DFT results

| Crystal | Space group | Theory | Remark | Effective mass of electrons [mₑ] |
|---|---|---|---|---|
| TaNb2PO10 | Pm | r2SCAN | doubtful | 1.39 |